Simulation summary

At the r²SCAN level, Ag$_{7}$Al$_{2}$ (space group P$\bar{3}$m1, no. 164) shows a calculated bandgap energy of 0.0 eV.
At the r²SCAN level, FeRuGe$_{3}$ (space group P$\bar{4}$c2, no. 116) shows a bulk elastic modulus of 154 GPa.
At the r²SCAN level, Cu$_{4}$ZnAl (space group P4/nmm, no. 129) shows a formation energy of -0.2 eV/atom.
At the r²SCAN level, NbNi4As2 (space group P42/mnm) shows a calculated bandgap energy of 0.0 eV.
At the r²SCAN level, ScPtAl (space group Pnma) shows a resistivity ρ at 300 K of 30 μΩ·cm.
According to r²SCAN, LaCuGeN (space group P4/nmm, no. 129) has a bulk elastic modulus of 120 GPa.
At the r²SCAN level, Hf$_{5}$As$_{4}$ (space group Cmce, no. 64) shows a calculated bandgap energy of 0.0 eV.
According to r²SCAN, the (201) La$_{2}$Th$_{3}$O surface (space group C2/m, no. 12) has a work function φ of 3.0 eV.